Calculated properties

HSE06 ΔSCF on r2SCAN+rVV10 geometries run on OH-terminated m-HfO2(-111) (terminal OH: 2.3 nm⁻², bridging OH: 2.3 nm⁻²), surface Hf atom (bonded to 6 O, and to O of the adsorbate; 1.8 Å below the adsorbate-free surface's top heavy atom) beside intact adsorbed COS, adsorption density 0.76 nm⁻² (remark: its lab check passed, but had no case like this; its calibration, in a metal, may not carry over; at best metastable, as a reacted form is lower; less sure for a transition metal in a compound) finished: core-level Hf 4f7/2 binding energy (from the vacuum level of the adsorbate-free surface, calibrated to one measured line) = 21.62 eV